Simulation summary

Within rev-vdW-DF2, F in place of one N atom in the top plane of the TiN(100) surface (F shifts off the site during geometry optimization) is found to have a height h of F above the top atoms of the bare surface of 1.21 Å, an off-center displacement of F of 1.44 Å, a F–Ti NN distance of 2.14 Å, a F–N NN distance of 2.60 Å, a net Bader charge of F of -0.81 e and a Δr_max (host atoms) of 0.16 Å. Within r2SCAN+rVV10//rev-vdW-DF2, the dissociation of adsorbed Ta(C2H5)(CH3)3Cl into adsorbed Ta(CH3)3Cl and C2H5 on the Al-terminated Al3Ta(110) surface (remark: this method puts whole depositions too far uphill) is found to have a ΔE of reaction with adsorbates at infinite separation of -0.84 eV.